Computed values

decomposition of adsorbed Rh(acac)3 to adsorbed Rh(acac)2 and adsorbed acetylacetonate on the rhodium (111) surface precovered with 10.2 silicon atoms per square nanometer, 1.57 nm² cell, acac: acetylacetonate
functional: r2SCAN+rVV10//rev-vdW-DF2
remark: the same calculation in rev-vdW-DF2 missed its lab check on clean surfaces' barriers; the saddle is mainly another motion than the bond's breaking; the slab's lower magnetic state isn't used
activation barrier from the adsorbed reactant: 0.47 eV
energy of the transition state relative to the gas-phase reactant: -2.15 eV

Sr impurity replacing Zr at the 180° DW on (010) in the polar o-phase (Pca2_1) of ZrO2, with the tetragonal pattern reversed and the polar layers in register, which is locally Pbca, charge -2, defect at (0, 0, 0) of the non-polar parent's cell, one defect per 54 Å² of wall, wall moving with oxygen crossing the cation plane
functional: r2SCAN+rVV10
remark: not checked against measurements
barrier for the same area of wall without the defect: 0.656 eV

surface reaction NbCl(ads) → Nb(ads) + Cl(ads) on Si-terminated NbSi2(10-12)
functional: RPBE//rev-vdW-DF2
remark: this method puts whole depositions too far uphill; the surface itself rearranges
reaction energy (each species adsorbed separately): 1.02 eV

a free-standing (101) film of 6 cation layers cut from tetragonal (P42/nmc) HfO2, indexed on a 3.6 × 3.6 × 5.2 Å cell, 1×2 cell, bare, doped with 1 Si for Hf per 89 Å² cell, dopants in the second cation layer
functional: r2SCAN on r2SCAN+rVV10 geometries
remark: the same calculation in r2SCAN+rVV10 missed its lab check
segregation energy from the film's middle (negative if favorable): -0.258 eV per Si